DFT results

Within r2SCAN+rVV10, BaP₂(101̄) (space group P2₁/c) (half a plane of Ba termination above Ba and P) is found to have a work function Φ of 3.19 eV.
211 MAX phase V₂AlC(101̄1) (C termination above Al) was studied in r²SCAN, where its work function Φ equals 4.73 eV.
Within r²SCAN, MnCoGa(001) (space group I4mm) (Ga termination above Co) is found to have a work function Φ of 4.12 eV.
SnNbSe₂(0001) (space group P6₃/mmc) (Se termination above Nb) was studied in r²SCAN, where its work function Φ equals 5.58 eV.